When interstitial oxygen in the Σ5 (310)[001] symmetrical tilt grain boundary of face-centred cubic Cu (O boundary coverage Γ = 1/(0.20 nm²), extension normal to the boundary at 0 K with the in-plane lattice clamped, bicrystal with 40 sites, least width 3.6 Å and 12 Å between adjacent boundaries) is calculated with RPBE (remark: not checked against measurements; usually a few % past an instability), the theoretical tensile strength from the maximum of the normal stress–strain curve is 8.6 GPa.